Task: estimate the DFT (PBEsol) result for GaZnCoAg in F-43m.
Answer: magnetization M 0.13 μB per atom

Q: What does DFT (PBEsol) give for Mn4Ru2AlGa5 in I4mm (remark: not the ground state; doubtful: it relaxed to a cell whose proportions differ from the given one's by over 8%)?
A: The cell volume per atom is 12.8 A^3/atom.

Q: What does DFT (r2SCAN) give for CaGeN in P4/nmm (+2% uniaxial strain along [001]) (remark: without LO-TO splitting)?
A: The highest-frequency Γ mode without LO–TO splitting is 716 cm-1.

Task: estimate the SevenNet-0 (machine-learned potential) result for AgCuZrMg in F-43m.
Answer: G_Hill 24.22 GPa, VRH-averaged elastic modulus E 66.63 GPa, c11 107.1 GPa, c12 80.24 GPa, c44 35.94 GPa and Poisson's ratio (Voigt–Reuss–Hill average) 0.376

Task: estimate the DFT (r2SCAN) result for ZnNiY2 in Fm-3m.
Answer: total EPC strength λ 0.412 and electron MFP at room temperature 5.150 nm

Task: estimate the DFT (PBEsol) result for AuRhMg4 in P4/mmm (on the lattice of Mg4RhCu).
Answer: computed band-gap energy 0.00 eV

Task: estimate the hybrid DFT (HSE06) result for YSc2N3 in P2_1/m.
Answer: computed E_g^dir 0.984 eV and m_h* (harmonic average over directions) 0.356 m_0

Q: What does PBEsol+DMFT give for MoTa4 in P-1?
A: The largest local d moment surviving at long times in the paramagnet is 0.108 μB, the maximum short-time (τ = 0) d-shell moment is 1.702 μB and the quasiparticle mass enhancement factor m*/m_b is 1.011.

Q: What does HSE06+D3 give for TeSe2 in C2 (-0.8% uniaxial strain along [010])?
A: The cell volume per atom is 30.3 A^3/atom.

Task: estimate the DFT (PBEsol) result for Ag3RbSe2 in P-3m1.
Answer: Debye temperature from elastic constants 133.3 K

Q: What does hybrid DFT (HSE06) give for Be4NaAs3 in P4/mmm?
A: The computed band-gap energy is 0.77 eV.

Q: What does DFT (r2SCAN) give for delafossite GaCuO2 in R-3m (-0.8% uniaxial strain along [0001])?
A: The lowest Γ-point phonon frequency excluding acoustic modes (imaginary reported as negative) is 132.8 cm-1, the mean high-frequency relative permittivity is 5.450, the static refractive index n(0) averaged over directions is 2.335 and the refractive index difference n_e − n_o is -0.315.

Task: estimate the DFT (PBEsol) result for Y4LaSi2O12 in C2/m (remark: doubtful: the cell and its end members may not have kept one structure).
Answer: energy of mixing ΔE_mix (reference states: Y5Si2O12 and La5Si2O12, both in space group C2/m) -6.411 meV per atom

Q: What does DFT (PBEsol) give for Al3CuP2Se2 in P-4m2 (remark: without LO-TO splitting)?
A: The highest-frequency Γ mode without LO–TO splitting is 444 cm-1.

Task: estimate the PET-MAD-S 1.6 (machine-learned potential) result for InAgTe2O8 in C2/m (-1.5% biaxial strain in the (001) plane) (remark: without LO-TO splitting).
Answer: highest-frequency Γ mode without LO–TO splitting 831 cm-1

Task: estimate the hybrid DFT (HSE06) result for Ba2Cu2In in Immm.
Answer: formation enthalpy -0.19 eV per atom